DFT results

Compound  Symmetry  Case  Theory  Highest spin moment of any atom [Bohr magnetons]
ordered Hf0.25Zr0.25Ti0.5O2  P2, #3  neutral Cu_i, cell size N_atoms = 36  r2SCAN  0.144